Simulation summary

crystal  symmetry  method  result
BaPTe$_3$  P2$_1$/c, No. 14  r2SCAN  electronic permittivity 8.36
Li$_2$ZrTeO$_6$  R3, No. 146  r2SCAN  density 5.10 g/cm³; energy above competing phases -2 meV/atom